DFT results

compound	symmetry	system	functional	remark	result
Sr2CuCoO4	Pmmm	-	r²SCAN	-	energy of formation -1.99 eV per atom
BaCrO2	P4/mmm	-	r2SCAN+U	-	largest atomic moment 2.88 μB; magnetisation 0.00 T; lead of parallel spins over the best other order -176 meV per magnetic atom
GdCu2I4Br	I4/m	-	r²SCAN	-	largest atomic moment 6.97 μB; magnetisation 0.00 T; lead of parallel spins over the best other order -1 meV per magnetic atom
TaBO4	I41/a	-	PBE0	-	energy of formation -2.60 eV per atom
Cs2NaLuCl6	P-3m1	-	PBE	-	density 3.26 g/cm³; energy above competing phases 23 meV/atom; cohesive energy 3.67 eV/atom
Fr3AuSn4	Pmmn	-	r²SCAN	-	energy of formation -0.38 eV per atom
Na4Ni5O10	C2/m	-	r2SCAN+U	-	density 4.68 g/cm³; energy above competing phases 12 meV/atom
Sr4Mn4O11	Amm2	-	PBEsol	-	energy of formation -2.36 eV per atom
Eu2O2Br	C2/m	-	r2SCAN+rVV10	-	volume 20.3 Å³ per atom
Ca6PtI10	P-3m1	-	r²SCAN	-	calculated band gap 1.75 eV
Ti7Mo2Al3	I4/mmm	(101) surface	r²SCAN	-	surface energy 2.25 J/m²
BaCa(CO3)2	R32	-	HSE06	-	energy of formation -2.34 eV per atom
L21 Ir2MnAl	-	-	r2SCAN with spin-orbit coupling in second variation	-	orbital moment of the most magnetic atom in r2SCAN 0.051 μB
PtP2H2	Fd-3m	-	r2SCAN+rVV10	-	energy of formation -0.20 eV per atom
EuBiO3	P4/nmm	-	r2SCAN+rVV10	the magnetic order is undecided	net moment 1.19 μB per atom
Sr2Co2O5	Pnma	-	r2SCAN linear response	-	Curie-Weiss temperature by linear response -415 K